Computed values

compound & symmetry & case & functional & remark & electron affinity [eV] \\
\hline
SrSbAsO6 & P312 & (11-20) surface, 10.2 Å film & r2SCAN+rVV10 & - & 4.5 \\
SrSeO4 & P21/c & (001) surface, 3.5 Å film & PBEsol+D3(BJ) & - & 2.9 \\
SnPb₄S₃Se₂(010) slab & Cm & d_slab = 4.2 Å & r2SCAN & - & 3.1 \\
Na₂KP(010) slab & Pmmn & d_slab = 6.4 Å & PBEsol+D3(BJ)-ATM & - & 2.2 \\
Al₂B₄N₅P & R3 & 2D form, 2-layer-thick film & r2SCAN & doubtful & 4.1 \\
RuLiRbF₆(112̄0) slab & P312 & d_slab = 5.3 Å & HSEsol & doubtful: the run may have ended in a false, metastable or unconverged electronic or spin state & 5.0 \\
Al2SbBi & I-42d & (110) surface, 8.8 Å film & r2SCAN+rVV10 & - & 4.0 \\
Zn₂Cd₂S₃Te(112̄0) slab & R3m & d_slab = 8.1 Å & WC & - & 3.8 \\
MgSrGe(001) slab & Pnma & d_slab = 12.7 Å & HISS & - & 2.0 \\
Sn₃S₄Se₂ & - & 2D form & HSE06 & - & 5.0 \\
BiFeBa₂O₆(110) slab & Fm3̄m & d_slab = 8.7 Å & r2SCAN+rVV10 & not the ground state & 4.1 \\
thallium astatide(001) slab & Fm3̄m & d_slab = 10.5 Å & r2SCAN+rVV10+SOC & - & 3.4 \\
CoPTe & Pca21 & (100) surface, 11.6 Å film & r2SCAN & - & 4.7 \\
ScCuOS & R-3m & (11-20) surface, 9.0 Å film & LDA & - & 4.2 \\
Pt₃SnS₂Se₆ & Pm & 2D form, 1L nanosheet & HSE06+D3 & doubtful & 4.5 \\
In₂TeS & R3m & 2D form, 2-layer-thick film & LDA & doubtful & 5.5 \\